Simulation summary

With RPBE//r2SCAN+rVV10, we obtain for OH-terminated amorphous HfO₂ (6.7 nm⁻² initially) after OH-to-Cl exchange of 0.8 nm⁻² (1.20 nm² slab cell) (remark: one patch of a glass that a learned potential made) a shift of the vacuum level from the unmodified surface, relative to the potential deep in the slab of 0.62 eV.
Calculations on initially clean AlN(101̄0) with 1.1 adsorbed HBr molecules per nm² (0.93 nm² slab cell) with r2SCAN+rVV10 yield a shift of the vacuum level from the unmodified surface, relative to the potential deep in the slab of 0.60 eV.